PW91 run on MnP-type CoAs finished: magnetic moment = 0.12 μB per atom
DFT (r2SCAN) run on TaCr3O8 (#7) finished: magnetic moment = 0.58 μB per atom